DFT results

Formula, Symmetry, Theory, Formation enthalpy [eV atom⁻¹]
W3TiC4, P-6m2, DFT (PBEsol), -0.24